We ran DFT-PBEsol on MoN [#194] (-4.5% uniaxial strain along [0001]) and found that its density of states within about 0.2 eV of the Fermi level is 0.398 states/eV per atom.
We ran DFT (r2SCAN) on Sn8AgCo [#21] and found that its density of states within about 0.2 eV of the Fermi level is 0.370 states/eV per atom.
When In2NAs [#160] is calculated with DFT (r2SCAN), the density of states within about 0.2 eV of the Fermi level is 0.174 states/eV per atom and the mean Fermi velocity is 3.701 10⁵ m/s.
When MoNb2TiN4 [#156] (-0.5% biaxial strain in the (11-20) plane) is calculated with DFT-PBEsol, the density of states within about 0.2 eV of the Fermi level is 0.382 states/eV per atom, the energy relative to the unstrained cell is 1.042 meV/atom and the mean in-plane stress, positive in tension is -3.327 GPa.
We ran DFT-PBEsol on NaAgSc2Te2Se2 [P4/mmm] and found that its density of states within about 0.2 eV of the Fermi level is 0.263 states/eV per atom.
When VSi [Cmmm] is calculated with DFT (r2SCAN), the density of states within about 0.2 eV of the Fermi level is 0.641 states/eV per atom and the mean Fermi velocity is 4.952 10⁵ m/s.
We ran DFT-PBE on TiLaSi2 [#31] (+0.5% biaxial strain in the (001) plane) and found that its density of states within about 0.2 eV of the Fermi level is 0.704 states/eV per atom, its energy relative to the unstrained cell is 0.591 meV/atom and its mean in-plane stress, positive in tension is 1.018 GPa.
When MnTiCa2O6 [#123] is calculated with DFT (LDA) (remark: not the ground state; doubtful), the density of states within about 0.2 eV of the Fermi level is 0.114 states/eV per atom and the spin polarisation near the Fermi level is 95.13 %.
We ran DFT-PBE on Ge8SiC [Imm2] (+2.25% shear strain between [100] and [010]) and found that its density of states within about 0.2 eV of the Fermi level is 0.107 states/eV per atom, its energy relative to the unstrained cell is 1.288 meV/atom and its shear stress is 0.872 GPa.
We ran DFT-PBEsol on Sn4Pt [#68] (+1% biaxial strain in the (001) plane) and found that its density of states within about 0.2 eV of the Fermi level is 0.341 states/eV per atom and its mean in-plane stress, positive in tension is 1.238 GPa.
When ZrMoCSi [R3m] is calculated with DFT (LDA), the density of states within about 0.2 eV of the Fermi level is 0.367 states/eV per atom and the mean Fermi velocity is 2.877 10⁵ m/s.
We ran RPBE on C11b AlCr2 (+2% uniaxial strain along [110]) and found that its density of states within about 0.2 eV of the Fermi level is 0.899 states/eV per atom, its mean Fermi velocity is 2.569 10⁵ m/s, its energy relative to the unstrained cell is 4.224 meV/atom and its uniaxial stress, positive in tension is 5.447 GPa.
When MnFePt2 [Pmmm] is calculated with PW91 (remark: not the ground state), the density of states within about 0.2 eV of the Fermi level is 0.742 states/eV per atom, the mean Fermi velocity is 3.864 10⁵ m/s, the spin polarisation near the Fermi level is -47.71 % and the largest spin moment on one atom is 3.868 μB.
We ran DFT (r2SCAN) on alpha-Sn [Fd-3m] (+0.75% biaxial strain in the (001) plane) and found that its density of states within about 0.2 eV of the Fermi level is 0.034 states/eV per atom, its energy relative to the unstrained cell is 0.833 meV/atom and its mean in-plane stress, positive in tension is 0.492 GPa.
When Ti3Hf2N5 [#166] (+1.6% uniaxial strain along [0001]) is calculated with DFT-PBE, the density of states within about 0.2 eV of the Fermi level is 0.379 states/eV per atom.
When PdTaGe [#129] is calculated with DFT-PBEsol, the density of states within about 0.2 eV of the Fermi level is 0.639 states/eV per atom.